DFT results

crystal  symmetry  experiment  method  result
Nb2Sb3S4  P-1  -  r²SCAN+D4  crystal density 5.26 g cm⁻³; ΔE vs. competing phases 44 meV atom⁻¹; total density of states (TDOS) at E_F 0.26 per eV per atom
SrReO4  Ama2  -  DFT-r2SCAN  crystal density 6.89 g cm⁻³; ΔE vs. competing phases 30 meV atom⁻¹; cohesive energy 5.79 eV per atom; total density of states (TDOS) at E_F 0.34 per eV per atom
SnSi2N4  Fd-3m  -  DFT-r2SCAN  crystal density 5.59 g cm⁻³; ΔE vs. competing phases 228 meV atom⁻¹; cohesive energy 5.15 eV per atom
PbLa2TeO8  P-1  -  DFT-r2SCAN  crystal density 7.09 g cm⁻³; ΔE vs. competing phases 26 meV atom⁻¹; cohesive energy 5.24 eV per atom
La2Ni5P5  I4/mmm  -  DFT-r2SCAN  crystal density 6.28 g cm⁻³; ΔE vs. competing phases 46 meV atom⁻¹; cohesive energy 4.94 eV per atom; total density of states (TDOS) at E_F 0.65 per eV per atom
Ti4Pt15Bi  R-3m  -  DFT-r2SCAN  crystal density 17.40 g cm⁻³; ΔE vs. competing phases 17 meV atom⁻¹; cohesive energy 6.07 eV per atom; total density of states (TDOS) at E_F 0.36 per eV per atom
W5Mo3TcSb  Cmcm  -  r²SCAN+rVV10  crystal density 14.23 g cm⁻³; ΔE vs. competing phases 67 meV atom⁻¹; cohesive energy 6.90 eV per atom; total density of states (TDOS) at E_F 0.45 per eV per atom
CaMg3Pt2Ga2  P3m1  -  DFT-PBEsol  crystal density 6.94 g cm⁻³; ΔE vs. competing phases 47 meV atom⁻¹; total density of states (TDOS) at E_F 0.35 per eV per atom
MgNiAl6Nb2V6O32  R3  -  r²SCAN+rVV10  crystal density 3.60 g cm⁻³; ΔE vs. competing phases 162 meV atom⁻¹; cohesive energy 6.04 eV per atom
Zn4SeS3  P-43m  -  DFT-r2SCAN  crystal density 4.46 g cm⁻³; ΔE vs. competing phases 8 meV atom⁻¹; cohesive energy 3.09 eV per atom
Sc2O2Te  I4/mmm  -  DFT-r2SCAN  crystal density 5.11 g cm⁻³; ΔE vs. competing phases 47 meV atom⁻¹; cohesive energy 6.21 eV per atom
Ga3Se2S  Cmcm  -  r²SCAN+rVV10  crystal density 4.68 g cm⁻³; ΔE vs. competing phases 2 meV atom⁻¹; cohesive energy 3.64 eV per atom
Ca17CuMo6O35F  P1  -  DFT-r2SCAN  crystal density 3.81 g cm⁻³; ΔE vs. competing phases 31 meV atom⁻¹; cohesive energy 5.75 eV per atom
Mn2FeO5  Cmcm  -  DFT-r2SCAN  crystal density 4.71 g cm⁻³; ΔE vs. competing phases 52 meV atom⁻¹; cohesive energy 5.05 eV per atom; total density of states (TDOS) at E_F 0.19 per eV per atom
ScTaN  P6_3mc  -  DFT-r2SCAN  crystal density 9.37 g cm⁻³; ΔE vs. competing phases 302 meV atom⁻¹; cohesive energy 6.75 eV per atom; total density of states (TDOS) at E_F 0.56 per eV per atom
RbSi6C6H12I  P2_1/m  -  DFT-r2SCAN  crystal density 2.12 g cm⁻³; cohesive energy 4.26 eV per atom
Pt4Ge  I4/m  -  DFT-r2SCAN  crystal density 18.26 g cm⁻³; ΔE vs. competing phases 153 meV atom⁻¹; cohesive energy 5.40 eV per atom; total density of states (TDOS) at E_F 0.80 per eV per atom
Ca2AlNbO6  R3  -  DFT-r2SCAN  crystal density 4.07 g cm⁻³; ΔE vs. competing phases 84 meV atom⁻¹; cohesive energy 6.33 eV per atom
CeThSb2  R-3m  -  DFT-r2SCAN  crystal density 7.70 g cm⁻³; ΔE vs. competing phases -2 meV atom⁻¹; cohesive energy 5.03 eV per atom; total density of states (TDOS) at E_F 0.55 per eV per atom
monoclinic Ag2Te  -  density = 8.405 g/cm³ (III, hessite, monoclinic, 298 K, natural mineral), cohesive energy = 2.82 eV per atom (heats of formation)  r²SCAN+rVV10  crystal density 8.18 g cm⁻³; ΔE vs. competing phases 44 meV atom⁻¹; cohesive energy 2.97 eV per atom
Zr8GeSi7  Pm  -  DFT-r2SCAN  crystal density 5.83 g cm⁻³; ΔE vs. competing phases 3 meV atom⁻¹; cohesive energy 6.09 eV per atom; total density of states (TDOS) at E_F 0.20 per eV per atom
InSnNb2S4  P-3m1  -  r²SCAN+rVV10  crystal density 5.48 g cm⁻³; ΔE vs. competing phases 45 meV atom⁻¹; cohesive energy 4.99 eV per atom; total density of states (TDOS) at E_F 0.43 per eV per atom
CaIrO3  P2_1/c  -  DFT-r2SCAN  crystal density 7.84 g cm⁻³; ΔE vs. competing phases 123 meV atom⁻¹; cohesive energy 5.32 eV per atom; total density of states (TDOS) at E_F 0.20 per eV per atom
PbThI6  P-31c  -  DFT-r2SCAN  crystal density 5.05 g cm⁻³; ΔE vs. competing phases -16 meV atom⁻¹; cohesive energy 3.23 eV per atom